Formula  Symmetry  Case  Method  Remark  Cell volume per atom [Å³ per atom]
LuAl2Ga6  P6/mmm  -  SevenNet-0 (machine-learned potential)  -  18
Ag$_{10}$TiHf  I4/mmm  ε_[001] = +1%, uniaxial  PBEsol  -  17
HoLiO$_2$  R$\bar{3}$m  -  SevenNet-0 (machine-learned potential)  -  12
W$_2$NbO$_6$  P4$_2$/mnm  -  PBEsol  -  11
TiSeS$_4$  P2/m  -2.4% isotropic strain within the (100) plane  LDA  doubtful: it relaxed to a cell whose proportions differ from the given one's by over 8%  18
ScLuC$_3$N$_6$  Cm  -  r2SCAN  -  12
In$_2$Ag$_2$MgSr  P$\bar{3}$m1  -0.5% isotropic strain within the (0001) plane  TM  -  24
Bi$_2$ZnNi$_9$  P4/mmm  -  LDA  -  12
SrLa2Pd9  R-3m  at 12 GPa  r2SCAN  -  18
Al$_5$P$_4$As  R$\bar{3}$m  -  LDA  -  16
Ca3Ag2Ga  P4/mmm  -  HISS  -  26
Sn$_2$Pb$_4$S$_3$Se$_3$  Cm  -  r²SCANh+SOC  -  28